DFT results

* Sc4InN5 (space group C2/m): r2SCAN+rVV10 hole conductivity effective mass (directional harmonic mean) 0.545 m0
* Hf2 O8 Si1 Zr1 (space group R3m): DFT (PBE) (remark: doubtful) hole conductivity effective mass (directional harmonic mean) 1.418 m0
* Mo1 Se1 Te1 (space group P-6m2), P-6m2 ordering, 7% unlike pairs: GLLB-SC hole conductivity effective mass (directional harmonic mean) 1.014 m0
* Al3 As2 P1 (space group P3m1): DFT (PBEsol) hole conductivity effective mass (directional harmonic mean) 0.258 m0